crystal & space group & case & functional & remark & result \\
\hline
rhombohedral LAO & - & Mg_Al–H_i center & DFT-HSE06 & a level of Mg_Al–H_i may be missing & metastable ε(-/2-) − Ev 3.35 eV; metastable Ec − ε(-/2-) 2.11 eV \\
monoclinic zirconium dioxide & - & H_i–O_i center & DFT-HSE06 & - & metastable ε(3+/2+) − Ev 0.92 eV; metastable Ec − ε(3+/2+) 4.36 eV; metastable ε(2+/+) − Ev 0.72 eV; metastable Ec − ε(2+/+) 4.57 eV; metastable ε(+/0) − Ev 2.63 eV; metastable Ec − ε(+/0) 2.66 eV \\
quartz-type germania & - & F_O–P_Ge center & DFT-HSE06 & F_O–P_Ge(0) has rearranged away from the named sites & metastable ε(+/0) − Ev 3.09 eV; metastable Ec − ε(+/0) 2.46 eV \\
β-Ga2O3 & C2/m & vacancy of O next to a vacancy of O & DFT-HSE06 & v_O–v_O(+4) is lower with its parts further apart & metastable ε(4+/3+) − Ev 2.54 eV; metastable Ec − ε(4+/3+) 1.66 eV \\